Computed values

## B₆N₃As₂P (P31m)
PBE results
remark: doubtful: the gap is so narrow that the bands may be crossed or inverted
calculated smallest valence-to-conduction band gap at the same k-point: 0.094 eV

## Bi₂O₂Se (I4/mmm), (101) facet, slab thickness = 11.1 Å
GLLB-SC results
calculated smallest valence-to-conduction band gap at the same k-point: 2.924 eV

## ZnSiN2 (R-3m), (11-20) surface, 7.1 Å film
RPBE results
calculated smallest valence-to-conduction band gap at the same k-point: 0.394 eV

## rock-salt MgSe (Fm-3m)
PBEsol results
calculated smallest valence-to-conduction band gap at the same k-point: 2.528 eV
measured: MgSe (zincblende, F-43m): band gap 4.0 eV

## Zn₂SiO₄ (Pbam), (010) facet, slab thickness = 4.7 Å
PBE0 results
calculated smallest valence-to-conduction band gap at the same k-point: 4.071 eV
measured: bulk Zn2SiO4 (willemite, R-3): band gap 5.4 eV

## Mo₃Se₅Te (Cm)
optB86b-vdW results
calculated smallest valence-to-conduction band gap at the same k-point: 1.285 eV

## CdSnAs₂ (R3̄m), (112̄0) facet, slab thickness = 4.0 Å
PBEsol results
calculated smallest valence-to-conduction band gap at the same k-point: 1.401 eV
measured: bulk CdSnAs2 (chalcopyrite, I-42d): band gap 0.26 eV (0 K)

## Ga5P2As2Sb (Cm), (010) surface, 8.0 Å film
LDA results
calculated smallest valence-to-conduction band gap at the same k-point: 1.147 eV